{"formula": "*CNH → *CN + *H on t-MoSi₂(112) (tetragonal phase, Si-terminated)", "xc": "rev-vdW-DF2", "d(N–H) at the transition state for the bond being cleaved [Å]": 1.26, "magnitude of the imaginary vibrational wavenumber at the saddle point, slab kept rigid [cm⁻¹]": 1045, "q_ads(TS), net Bader charge [e]": -0.72, "E_ZPE(TS) − E_ZPE(IS) [eV]": -0.21}
{"formula": "rutile (titanium(IV) oxide)", "case": "Ga_Ti center, charge +1, spin 1, about Cs symmetry, nucleus: O with 2 Ti at 1.89 to 1.99 Å and 1 Ga at 1.97 Å, 2.77 Å from the atom with the most spin, mean of 2 alike", "xc": "HSE06", "smallest-magnitude principal value of the ¹⁷O hyperfine tensor [MHz]": -0.06, "¹⁷O HFC principal value Aii (second largest in magnitude) [MHz]": -3.85, "¹⁷O A-tensor eigenvalue of largest magnitude [MHz]": -5.32, "core-polarization contribution to the ¹⁷O isotropic hyperfine coupling constant [MHz]": 2.22}